Ca$_5$CAs$_2$ in #4
functional: r²SCAN
theoretical bandgap: 0.6 eV

Nb$_2$Mn$_3$Si in #194
functional: r²SCAN
volumetric mass density: 7.67 g/cm³
E$_{compound}$ − E$_{competing}$ phases: 21 meV per atom
cohesive energy per atom: 4.85 eV per atom
density of states at the Fermi level: 0.83 per eV per atom

NiO$_2$ in #136, double counting: following, bands: r2scan, kelvin: 600
functional: r2SCAN+DMFT at 600 K with no U on the anions
minimum of the magnetic-ion character at the VBM and at the CBM (DMFT, 0 if gapless or if the gap is set by a wide band): 0.00 %

Sc$_2$S$_5$ in #15
functional: r2SCAN+rVV10
magnetic moment: 0.0 μB per atom

CoSnF$_7$ in #131
functional: r2SCAN+U+rVV10
average volume per atom: 16 A^3/atom

Cu$_3$VO$_6$ in #2
functional: r²SCAN
magnetic moment: 0.0 μB per atom

La$_3$Ag$_3$Al$_2$ in #123
functional: r²SCAN
average volume per atom: 25 A^3/atom

SrMn$_3$Sb$_2$O$_9$ in #193
functional: r2SCAN+U
volumetric mass density: 5.36 g/cm³
E$_{compound}$ − E$_{competing}$ phases: 237 meV per atom
density of states at the Fermi level: 0.10 per eV per atom

Rb8Sr6Lu6SnTe7O42 in R-3
functional: r²SCAN
average volume per atom: 14 A^3/atom

BaCo2RuO5 in Cm
functional: r2SCAN+U
average volume per atom: 13 A^3/atom

LaFeSi in P-6m2
functional: r²SCAN
average volume per atom: 22 A^3/atom

PbZnO$_3$ in #148
functional: r²SCAN
formation enthalpy: -1.2 eV per atom

MgRu$_2$Se$_5$ in #29
functional: r2SCAN+rVV10
magnetic moment: 0.0 μB per atom

YCu$_2$Si in #194
functional: r²SCAN
average volume per atom: 17 A^3/atom

MnHfN$_2$ in #186
functional: r²SCAN
average volume per atom: 12 A^3/atom

TaMoO$_4$ in #13
functional: r²SCAN
magnetic moment: 0.0 μB per atom

MoMn$_3$AlAs$_4$ in #11
functional: r2SCAN+rVV10
remark: the magnetic order is undecided
magnetic moment: 1.1 μB per atom

Tl$_2$W$_2$O$_7$ in #2
functional: r²SCAN
formation enthalpy: -1.9 eV per atom

SrHfS$_4$ in #131
functional: r2SCAN+rVV10
magnetic moment: 0.0 μB per atom

ScMoO4 in Pbcn
functional: r2SCAN+U
spin-spiral energy gain over the lowest collinear state: 0.0 meV per magnetic atom
portion of the energy cost of twisting the magnetic order offset by frustrated couplings: 0.00 %
canting angle from collinear alignment of the spin spiral's closest spins that rotate relative to each other: 0.00 degrees
spin-spiral rotation angle per unit length: 0 ° per nm

Rh$_2$Si(110) in #225
functional: GGA-PBEsol
WF: 4.9 eV

Ti3C in P63/mcm
functional: r²SCAN
magnetic moment: 0.0 μB per atom

Li$_3$Mn$_2$(CO$_3$)$_3$F in #9
functional: r2SCAN+U
remark: not an altermagnet, but too close in energy to one to be ranked
current spin polarization along the optimal direction: 0.00 %
maximal altermagnetic spin-splitting energy: 0.00 eV
average AM spin splitting: 0.000 eV

Heusler Fe$_2$TiAl(331)
functional: r²SCAN
WF: 4.1 eV